{"formula": "amorphous InGaZnO4 of low density (5.53 g/cm³)", "case": "O atom (bonded to 2 Ga and 1 Zn; 3.05 Å from the defect) at interstitial H (charge -1; as a hydroxyl; nearest metals Zn at 2.5 Å, Zn at 2.5 Å, In at 2.6 Å, Ga at 2.7 Å and Ga at 2.9 Å)", "xc": "r²SCAN", "remark": "such values missed their lab check; a learned potential made the glass; metals trap two of the electrons, and in HSE06 such forms are almost never as stable as charge +1", "quadrupole coupling C_Q of ¹⁷O [MHz]": 5.86, "field-gradient asymmetry η": 0.68}
{"formula": "low quartz (SiO₂)", "case": "Nb incorporated on the Si sublattice, charge -1, spin 1, about C2 symmetry, nucleus: O with 2 Si at 1.60 to 1.63 Å, 3.52 Å from the atom with the most spin, mean of 2 alike", "xc": "DD-PBE0 on HSE06 geometries", "isotropic ¹⁷O hyperfine coupling a [MHz]": -2.02, "axial ¹⁷O hyperfine coupling b (A∥ = a + 2b) [MHz]": -0.33, "quadrupole coupling eQVzz/h of ¹⁷O [MHz]": -5.41, "net spin on the atom (in its Voronoi cell) [electrons]": 0.009}